PBEsol gives the band of the Hf-O stretch of O bonded to Hf and Y (one mode per cell) at the reacting site after the step Y-O-H* + HfCl4 → Y-O-HfCl3* + HCl (earlier: YCp3 binds at O-H and loses Cp as CpH, then H2O replaces the grafted group's Cp with OH, releasing CpH (twice)) on OH-terminated α-cristobalite SiO2(101) with 4.9 single Si-OH groups per nm² (cell area 1.6 nm²) (remark: such values missed their lab check in r2SCAN+rVV10; another conformer than in r2SCAN+rVV10; one OH had gained or lost an atom beforehand, which the equation doesn't show; the product may have lower forms) a ν̃_harm of 838 cm⁻¹.